Calculations on NiAg2Mn2O6 [R3] with HSE yield a lattice constant a of 5.011 Å, a lattice constant c of 17.49 Å, a density of 6.293 g/cm³, a mean distance to the nearest neighbour of 2.029 Å, a shortest distance from O to its first shell of neighbours of 1.897 Å and a longest distance from O to its first shell of neighbours of 2.053 Å.